{"compound": "Ti₃Fe₄Ga", "space_group": "P4/mmm, tetragonal", "system": "(110) surface plane, film 4.1 angstroms in thickness", "method": "GGA-PBEsol", "remark": "doubtful", "vacuum work function [eV]": 4.32}
{"compound": "FeIr2Pd", "space_group": "R-3m", "method": "TM", "density of states within about 0.2 eV of the Fermi energy [states/eV per atom]": 1.004, "mean Fermi velocity ⟨vF⟩ [10⁵ m/s]": 4.412, "spin polarization near EF [%]": 14.75, "largest single-site spin moment (m_max) [μ_B]": 2.389}
{"compound": "W2FeB2", "space_group": "P4/mbm", "method": "r²SCAN", "density of states within about 0.4 eV of the Fermi energy [states/eV per atom]": 0.409, "spin polarization near EF [%]": -8.10, "largest single-site spin moment (m_max) [μ_B]": 1.986}
{"compound": "ScCu₈Sn₃", "space_group": "P3m1, trigonal", "system": "neutral Cu-on-Sn antisite (CuSn) (next to 12 Cu, 1 Sc and 3 Sn), relative to the pure elements, supercell of 36 atoms", "method": "PET-MAD-S 1.6 (machine-learned potential)", "formation energy E_f [eV]": -0.39}
{"compound": "GeSi2C2Sn", "space_group": "P63mc", "system": "Sb substituting for Sn, 1 in 8", "method": "N12", "density of states within about 0.4 eV of the Fermi energy [states/eV per atom]": 0.178}
{"compound": "TaNb₃N₅", "space_group": "Cm, monoclinic", "method": "MS1", "remark": "doubtful: it includes the strain energy of another functional's geometry", "energy relative to the composition-weighted average of Ta₄N₅ and Nb₄N₅ in their I4/m forms [meV per atom]": -7.286}
{"compound": "TaTiSi2", "system": "(11-20) film, about 7 Å thick ({110} on the underlying cubic axes), with Ge for the outermost Si", "method": "GGA-PBEsol", "net magnetization [μB per atom]": 0.05}
{"compound": "Ca₂PdZn₃Al₄", "space_group": "P4̄m2, tetragonal", "system": "neutral Zn-on-Al antisite (ZnAl) (site 3 of 3), supercell of 30 atoms", "method": "r²SCAN", "remark": "doubtful", "density of states within about 0.4 eV of the Fermi energy [states/eV per atom]": 0.438}
{"compound": "Zr₃RuRh₂", "space_group": "P4/mmm, tetragonal", "method": "HSEsol", "density of states within about 0.4 eV of the Fermi energy [states/eV per atom]": 0.606}
{"compound": "MgRh4Zn2Ge", "space_group": "P4/mmm", "system": "Ni substituting for Zn (site 2 of 2), 1 in 8", "method": "GGA-PBEsol", "substitution energy E_sub [eV]": 1.37}
{"compound": "InGa₄Al₂As₇", "space_group": "R3m, rhombohedral", "system": "neutral As-site vacancy (VAs) (site 3 of 7), relative to the pure elements, supercell of 42 atoms", "method": "HSE", "remark": "doubtful: it includes the strain energy of another functional's geometry", "formation energy E_f [eV]": 4.51}
{"compound": "Cd₅ZnS₆", "space_group": "R3, rhombohedral", "method": "r²SCAN", "cell parameter a [Å]": 7.108, "lattice constant c [Å]": 20.05}
{"compound": "Ti₄NiZn", "space_group": "P4/mmm, tetragonal", "system": "(110) surface plane, film 8.4 angstroms in thickness", "method": "HSE", "net magnetization [μB per atom]": 0.44}
{"compound": "Ga5Al2P5As2", "space_group": "Cm", "system": "neutral P vacancy (site 1 of 5), 28-atom cell, from the pure elements", "method": "HSE", "remark": "doubtful: it includes the strain energy of another functional's geometry", "formation energy E_f [eV]": 3.83}
{"compound": "Ti₂VCN₂", "space_group": "I4/mmm, tetragonal", "system": "neutral C-site vacancy (v_C), relative to the pure elements, supercell of 30 atoms", "method": "r2SCAN+rVV10", "formation energy E_f [eV]": 0.40}
{"compound": "ZrTi₂NbN₄", "space_group": "P4mm, tetragonal", "system": "Hf atom occupying a Ti lattice site (HfTi) (site 1 of 2), substitution level 1/8", "method": "HSE12s", "density of states within about 0.4 eV of the Fermi energy [states/eV per atom]": 0.338}